First-principles data

[hybrid DFT (HSE06)] RbSeO2F (#11), -0.8% biaxial strain in the (001) plane (remark: doubtful): me* = 1.11 m₀
[DFT (PBEsol)] AlInS3 (#194), +2% biaxial strain in the (10-10) plane: me* = 0.14 m₀